| crystal | space group | method | remark | ΔH_f [eV/atom] | lab value |
|---|---|---|---|---|---|
| TaMoRu3Ir3 | P-6m2 | r2SCAN+D3(BJ) | - | -0.4 | - |
| AgRhF4 | Cmmm | r2SCAN+D3(BJ)-ATM | - | -1.6 | - |
| MgY3O | Pmmm, no. 47 | DFT (r2SCAN) | - | -1.3 | - |
| CaY2InO | P4/mmm, no. 123 | DFT (LDA) | - | -1.7 | - |
| Ag2In2SnSb | P-4m2, no. 115 | hybrid DFT (HSE06) | - | 0.0 | - |
| La4Pd3PtBi4 | P-43m, no. 215 | hybrid DFT (HSE06) | - | -1.2 | - |
| WGa3 | Pmm2, no. 25 | r2SCAN+D3(BJ)-ATM | - | 0.1 | - |
| Na2ZnSiSe4 | I-42m, no. 121 | MACE-MPA-0 (machine-learned potential) | - | -0.8 | - |
| MgY2Zn | Fm-3m | MACE-MPA-0 (machine-learned potential) | - | -0.2 | - |
| MgHg6Te7 | R3m | rev-vdW-DF2 | doubtful: it includes the strain energy of another functional's geometry | -0.2 | - |
| Ba2Y2Li3Ag | I4mm, no. 107 | hybrid DFT (HSE06) | - | 0.0 | - |
| WRu2Ge | P4/mmm, no. 123 | DFT (r2SCAN) | - | -0.1 | - |
| Ta4P4TeSe3 | C2 | hybrid DFT (HSE06) | - | -0.7 | - |
| Ba2Hg3Ga | Pmm2, no. 25 | PET-OMat-S (machine-learned potential) | doubtful: it relaxed to a cell whose proportions differ from the given one's by over 8% | -0.5 | - |
| Zr4AlC2As | P-6m2 | SG4 | - | -0.9 | - |
| InAsO2 | R-3m, no. 166 | DFT (r2SCAN) | - | -1.2 | - |
| InAl3P3Bi | P3m1, no. 156 | DFT (r2SCAN) | - | -0.4 | - |
| PdAl4Si | R-3m, no. 166 | DFT (LDA) | doubtful: it includes the strain energy of another functional's geometry | -0.3 | - |
| Y2GaSi2 | Immm, no. 71 | vdW-DF3-opt1 | - | -0.8 | - |
| CaRu2O6 | P-31m, no. 162 | DFT (PBEsol) | - | -1.5 | - |
| Zn4SSeTe2 | P3m1, no. 156 | DFT (LDA) | - | -0.5 | - |
| ordered Zn0.5Cd0.5O2 | P2_1/c, no. 14 | DFT (PBEsol) | - | -0.7 | - |
| cubic lutetium dihydride | - | LAK | - | -0.7 | formation enthalpy = -0.719 eV/atom |
| In2CdF4 | I4/mmm, no. 139 | r2SCAN+rVV10 | - | -2.2 | - |
| ScTiFe4 | F-43m, no. 216 | DFT (PBEsol) | doubtful | -0.3 | - |
| ScInN | R-3m | rMS-RPBEl | doubtful: it includes the strain energy of another functional's geometry | -0.8 | - |
| ZrNbMoIr | F-43m, no. 216 | DFT (r2SCAN) | - | -0.5 | - |
| Y4AlGaSi4 | C2/m, no. 12 | r2SCAN-L | - | -0.7 | - |
| SrPtAl | P-62m | vdW-DF-cx | - | -0.8 | - |
| Ba4N2FBr | R-3m, no. 166 | r2SCAN+SOC | - | -1.7 | - |
| Hf2Sn3S10 | P-3m1, no. 164 | r2SCAN+D3(BJ) | - | -1.1 | - |
| YTa2Ru3 | P4/mmm | DFT (PBEsol) | - | -0.4 | - |